According to r²SCAN+rVV10+SOC, Mo substituting for Ta (site 3 of 3) in Ta3WO6 (space group R3) (1 in 12) (remark: doubtful: the cells may differ in a second way, such as a distortion that only some of them made, so their differences needn't come from the stated change) has a substitution energy of -0.5 eV.
At the MS1 level, neutral interstitial Y (Y$_{i}$) in hexagonal YScCSe (space group P6$_{3}$mc) (32 atoms per supercell, pure elements as reference) (remark: doubtful: it includes the strain energy of another functional's geometry) shows a formation energy of 5.7 eV.